DFT results

1. In$_{3}$Na$_{5}$O$_{4}$ (#8): rev-vdW-DF2 mean distance from the Na site to its 2 nearest neighbours 2.227 Å